DFT results

Formula	Symmetry	System	Functional	Total magnetization of the cell [μ_B]	Largest on-site spin moment [μ_B]
Cs2AgNbSe4	Fddd, no. 70	substitutional Sn on the Nb site, 1 out of 4	LDA	0.996	0.131